| Crystal | Space group | Case | Theory | Remark | Result |
|---|---|---|---|---|---|
| LuLi2Ag3 | P-3m1 | - | HSE06 hybrid DFT | - | formation energy -0.17 eV/atom |
| Ga3AlN2P2 | P3m1 | carbon-on-nitrogen substitution (next to 1 Al and 3 Ga), site fraction 1/8 | SevenNet-0+D3(BJ) (machine-learned potential) | - | substitution energy 1.49 eV |
| Ra2FeTaO6 | Fm-3m | chlorine-on-oxygen substitution, site fraction 1/24 | r2SCAN meta-GGA | not the ground state; doubtful: the run may have ended in a false, metastable or unconverged electronic or spin state | largest spin moment on one atom 3.917 μB |
| Sc2ZrPd(110) | P4/mmm | 11.6 Å thick film | TM | doubtful: it includes the strain energy of another functional's geometry | surface energy 1.56 J/m2 |
| LiTaCoGa(110) | F-43m | 4.1 Å thick film | DFT (PBEsol) | - | surface energy 2.07 J/m2 |
| RbCdGeAs2 | P-1 | neutral arsenic vacancy (site 4 of 4), 40-atom supercell | r2SCAN meta-GGA | - | mean outward shift of the defect site's first shell of neighbours -0.076 Å; largest shift of a host atom 0.214 Å |
| Al5P3Sb2(100) | Imm2 | 8.1 Å thick film | HSE06 hybrid DFT | - | computed band gap 1.78 eV |
| MnFe2Ni2(0001) | R-3m | 8.0 Å thick film | DFT-LDA | - | density of states within about 0.2 eV of the Fermi level 1.277 states/eV per atom; spin polarisation near the Fermi level -47.16 %; largest spin moment on one atom 3.068 μB |
| V8GaC4 | P-1 | neutral carbon vacancy (site 2 of 2), 26-atom simulation cell, with respect to the elemental phases | DFT-LDA | doubtful: it includes the strain energy of another functional's geometry | formation energy 2.81 eV |
| LuIrAl | P-62m | (10-10) surface, 12.0 Å film | HSE06 hybrid DFT | - | work function 3.14 eV |
| Ti3MoC3N | R3m | oxygen-on-carbon substitution (site 1 of 3), site fraction 1/12 | HSE06 hybrid DFT | - | substitution energy -3.16 eV |
| Hf3Zr2C5(110) | I4/mmm | 9.3 Å thick film | DFT (PBEsol) | - | work function 4.07 eV |
| Hf5AgSn3 | P63/mcm | Y substituting for Hf (7-fold site), 1 in 20 | DFT (PBEsol) | - | density of states within about 0.4 eV of the Fermi level 0.692 states/eV per atom |
| silicon(IV) oxide | P6_322 | sodium-on-silicon substitution, site fraction 1/12 | HSE06 hybrid DFT | - | net spin moment of the cell 3 μB; largest spin moment on one atom 0.712 μB |
| Ti3SiCN | P-3m1 | germanium-on-carbon substitution, site fraction 1/8 | SevenNet-l3i5 (machine-learned potential) | - | substitution energy 2.83 eV |
| Sc3RuAg2 | P4/mmm | neutral scandium vacancy (14-fold site), 24-atom supercell | r2SCAN meta-GGA | - | density of states within about 0.4 eV of the Fermi level 0.575 states/eV per atom |
| Na2HfI6 | R-3 | 2D sheet, 2-layer | r2SCAN+D3(BJ) | - | electron affinity 4.03 eV |
| Co9AgCu2 | C2/m | gold-on-copper substitution, site fraction 1/8 | r2SCAN+rVV10 | - | density of states within about 0.4 eV of the Fermi level 0.808 states/eV per atom; spin polarisation near the Fermi level -67.30 %; net spin moment of the cell 68.84 μB; largest spin moment on one atom 2.030 μB |
| Ti2CrCN2 | Immm | (010) surface, 8.3 Å film | HISS | - | work function 3.96 eV |
| L12 VRh3(111) | - | 4.3 Å thick film | DFT-LDA | - | density of states within about 0.2 eV of the Fermi level 1.415 states/eV per atom |
| HfNi2Te3(110) | C2/m | 11.2 Å thick film | DFT (PBEsol) | - | surface energy 0.56 J/m2 |
| post-titanite CaGe2O5 | - | potassium-on-calcium substitution, site fraction 1/4 | DFT (PBEsol) | - | net spin moment of the cell 1 μB; largest spin moment on one atom 0.109 μB |
| cuprite (red copper oxide) | - | arsenic-on-copper substitution, site fraction 1/16 | r2SCAN+D3(BJ)-ATM | doubtful: the moment doesn't fit the electron count, so bands are partly filled on this k-mesh | computed gap between filled and empty levels 0.000 eV |
| InGa4P2As3(100) | I-4m2 | 6.0 Å thick film | HISS | - | computed band gap 1.03 eV |